DFT results

Crystal  Symmetry  Method  E$_{mix}$ (ref. GeSe and SnSe, both I4/m) [meV atom⁻¹]  VRH shear modulus G [GPa]  VRH-averaged elastic modulus E [GPa]  Highest Γ-point phonon frequency of the simulation cell [1/cm]  Poisson's ratio (Voigt–Reuss–Hill average)
SnGe$_{3}$Se$_{4}$  Cm, No. 8  LDA  3.480  7.90  21.16  241.4  0.339